Calculated properties

[HSE06] SiO2 on Si(001), Si dangling bond (backed by three Si, a centre of the Pb family) near the interface, 0.9 Å into the Si from interface 1, total charge 0, reaction: Si-H + H2O → Si-OH + H2 (remark: one path at one site in one model; the reactants have a lower arrangement; not checked against measurements): initial-state energy E_IS referenced to the isolated neutral passivated dangling bond and H2O(g) = 0.39 eV